PET-OMat-S (machine-learned potential) predicts that D022 Pd3In (+3% uniaxial strain along [100]) has an E_strain of 4.268 meV atom⁻¹ and a uniaxial stress (tension positive) of 2.865 GPa.
PET-OMat-S (machine-learned potential) predicts that Fe10CoPd (C2/m, no. 12) (-2% uniaxial strain along [010]) has an E_strain of 2.032 meV atom⁻¹ and a uniaxial stress (tension positive) of -2.706 GPa.
GFN1-xTB (tight binding) predicts that AgCu8 (P-31m, no. 162) (+1% uniaxial strain along [1-100], other dimensions held) has an E_strain of 0.571 meV atom⁻¹ and a uniaxial stress (tension positive) of 1.087 GPa.
PET-OMat-S (machine-learned potential) gives wurtzite CdO (P63mc) (+2% uniaxial strain along [11-20]) an E_strain of 1.180 meV atom⁻¹ and a uniaxial stress (tension positive) of 1.090 GPa.
MACE-MPA-0 (machine-learned potential) gives BaSrIrMg (R3m, no. 160) (+2.4% biaxial strain in the (0001) plane) an E_strain of 9.630 meV atom⁻¹ and an average in-plane stress (tensile positive) of 1.662 GPa.
PET-OMAD-S (machine-learned potential) gives SrIr2B2 (Fddd, no. 70) (+4.5% biaxial strain in the (001) plane) an E_strain of 42.64 meV atom⁻¹ and an average in-plane stress (tensile positive) of 9.994 GPa.
r²SCAN predicts that ordered In0.8Al0.2P0.2As0.8 (Cm, no. 8) (+1% biaxial strain in the (001) plane) has an E_strain of 1.723 meV atom⁻¹ and an average in-plane stress (tensile positive) of 1.042 GPa.
GGA-PBEsol gives Si5Ge6C (P3m1, no. 156) (+1.5% uniaxial strain along [0001], other dimensions held) an E_strain of 2.488 meV atom⁻¹ and a uniaxial stress (tension positive) of 2.747 GPa.
MACE-MPA-0 (machine-learned potential) gives ordered PbSe0.5S0.5 (P4/mmm, no. 123) (-0.75% biaxial strain in the (001) plane) an E_strain of 1.205 meV atom⁻¹ and an average in-plane stress (tensile positive) of -0.909 GPa.
r²SCAN gives Ba2SrAl2SnO9 (P-3m1, no. 164) (+1.5% biaxial strain in the (0001) plane) an E_strain of 5.027 meV atom⁻¹ and an average in-plane stress (tensile positive) of 4.600 GPa.
rev-vdW-DF2 gives rhombohedral bismuth(III) selenide (-1% uniaxial strain along [11-20]) an E_strain of 0.550 meV atom⁻¹ and a uniaxial stress (tension positive) of -0.597 GPa.
r²SCAN predicts that alpha-quartz GeO2 (P3121) (-3% uniaxial strain along [0001]) has an E_strain of 4.190 meV atom⁻¹ and a uniaxial stress (tension positive) of -3.091 GPa.
PET-OMat-S+D3(BJ) (machine-learned potential) gives β-molybdenum disilicide (+0.8% biaxial strain in the (10-10) plane) an E_strain of 2.645 meV atom⁻¹ and an average in-plane stress (tensile positive) of 3.908 GPa.
r2SCAN+D3(BJ) gives C6H16B2Cl4N2 (P-1, no. 2) (+1.5% biaxial strain in the (001) plane) an E_strain of 0.304 meV atom⁻¹ and an average in-plane stress (tensile positive) of 0.306 GPa.
PET-OMat-S (machine-learned potential) predicts that CoNiSi2 (P21, no. 4) (+1.2% biaxial strain in the (010) plane) has an E_strain of 2.809 meV atom⁻¹ and an average in-plane stress (tensile positive) of 3.426 GPa.
PET-OMAD-S (machine-learned potential) predicts that RhPd8 (I4/mmm, no. 139) (+2.25% biaxial strain in the (001) plane) has an E_strain of 5.382 meV atom⁻¹ and an average in-plane stress (tensile positive) of 2.569 GPa.
MACE-MPA-0 (machine-learned potential) gives In5AlP6 (Pm, no. 6) (+2.25% biaxial strain in the (010) plane) an E_strain of 10.58 meV atom⁻¹ and an average in-plane stress (tensile positive) of 2.890 GPa.
GFN1-xTB (tight binding) predicts that CoNb6 (I4/mmm, no. 139) (+0.75% uniaxial strain along [001]) has an E_strain of 0.467 meV atom⁻¹ and a uniaxial stress (tension positive) of 0.626 GPa.
rev-vdW-DF2 gives tungsten hexachloride (WCl6) (R-3, no. 148) (+6.75% shear strain between [1-100] and [11-20]) an E_strain of 2.682 meV atom⁻¹ and a shear component of the stress tensor of 0.498 GPa.
r²SCAN gives Nb5Mn4Ru (P4/mmm, no. 123) (+3% biaxial strain in the (001) plane) (remark: doubtful) an E_strain of 36.82 meV atom⁻¹.
MACE-MPA-0+D3(BJ) (machine-learned potential) predicts that Ba4Sr3MgGe4 (Pm) (+1.5% biaxial strain in the (001) plane) has an E_strain of 2.065 meV atom⁻¹ and an average in-plane stress (tensile positive) of 0.650 GPa.
PET-OMAD-S (machine-learned potential) gives hexagonal barium titanium selenide (+2% uniaxial strain along [0001], other dimensions held) an E_strain of 2.782 meV atom⁻¹ and a uniaxial stress (tension positive) of 1.776 GPa.
MACE-MPA-0 (machine-learned potential) predicts that La2IrO5 (I4/m, no. 87) (-0.8% biaxial strain in the (100) plane) has an E_strain of 1.116 meV atom⁻¹ and an average in-plane stress (tensile positive) of -1.495 GPa.
revTPSS predicts that RuAl2 (I4/mmm, no. 139) (-0.5% uniaxial strain along [001]) has an E_strain of 0.238 meV atom⁻¹ and a uniaxial stress (tension positive) of -1.107 GPa.
EAM (force field) gives TaPd (P4/nmm) (-1.5% biaxial strain in the (001) plane) (remark: doubtful: it relaxed to a cell whose proportions differ from the given one's by over 8%) an E_strain of 1.992 meV atom⁻¹ and an average in-plane stress (tensile positive) of -1.203 GPa.
SevenNet-0 (machine-learned potential) gives LaScAl2O6 (P4/mmm, no. 123) (+1.5% shear strain between [100] and [001]) an E_strain of 0.729 meV atom⁻¹ and a shear component of the stress tensor of 1.496 GPa.
SevenNet-l3i5 (machine-learned potential) gives Ta2MoO8 (Cmm2) (+2.4% biaxial strain in the (100) plane, other dimensions held) an E_strain of 17.43 meV atom⁻¹ and an average in-plane stress (tensile positive) of 7.369 GPa.
PET-OMat-S (machine-learned potential) gives tin monoselenide (SnSe) (I4/m, no. 87) (-1.6% biaxial strain in the (001) plane) an E_strain of 1.029 meV atom⁻¹ and an average in-plane stress (tensile positive) of -0.303 GPa.
r2SCAN+rVV10 predicts that ordered Cd0.25Hg0.75Te (I-42m, no. 121) (+2% biaxial strain in the (100) plane) has an E_strain of 2.843 meV atom⁻¹ and an average in-plane stress (tensile positive) of 0.662 GPa.
SevenNet-l3i5 (machine-learned potential) gives platinum(II,IV) oxide (Pt3O4) (Pm-3n, no. 223) (-1.5% uniaxial strain along [001]) an E_strain of 1.700 meV atom⁻¹ and a uniaxial stress (tension positive) of -2.796 GPa.
PET-OMat-S (machine-learned potential) gives Fe2CoPd (Cmmm, no. 65) (+1.5% biaxial strain in the (001) plane) an E_strain of 4.101 meV atom⁻¹ and an average in-plane stress (tensile positive) of 3.457 GPa.
EAM (force field) predicts that Co7Ni2Cu (P3m1, no. 156) (-1.2% uniaxial strain along [0001]) has an E_strain of 1.363 meV atom⁻¹ and a uniaxial stress (tension positive) of -3.245 GPa.